Calculated properties

With r2SCAN+rVV10, we obtain for zircon-type TbPO4(100) on top of hexagonal MoTe2(0001) an ideal work of separation of 0.41 J m⁻², a shortest interatomic distance across the interface of 3.13 Å and an interface dipole of 0.09 eV. Calculations on orthorhombic Fe3Al2Si4(010) on top of trigonal Ho2O2Se(0001) with r2SCAN+rVV10 (remark: this method failed a lab check: work of separation) yield an ideal work of separation of 1.85 J m⁻². With r2SCAN+rVV10, we obtain for Fm-3m PbTe(100) on Cmc21 Rb2S3(110) an ideal work of separation of 0.28 J m⁻², a shortest interatomic distance across the interface of 2.93 Å and an interface dipole of 0.98 eV. With r2SCAN+rVV10, we obtain for Fm-3m Ag(111) on P-31m Ta2N(0001) an ideal work of separation of 3.24 J m⁻², a shortest interatomic distance across the interface of 2.70 Å and a junction contact potential of -0.46 eV.